{"compound": "O vacancy decorated with SH near the interface of amorphous SiO₂ on amorphous InGaZnO₄", "system": "at a depth of 1.3 Å in amorphous InGaZnO₄ from interface 1", "method": "HISS", "remark": "one site in one model; a lower structure may be missing; the passivant doesn't stay bonded at the defect; includes a wider rearrangement of the stack; an unsure charge correction; not checked against measurements", "passivation reaction energy (negative if exothermic) exchanging atoms with orthorhombic S8 and H2 molecules (Fermi level at mid-gap of amorphous InGaZnO4) [eV]": -2.60, "passivation reaction energy (negative if exothermic) from H2S, releasing 1/2 H2 (Fermi level at mid-gap of amorphous InGaZnO4) [eV]": -2.10}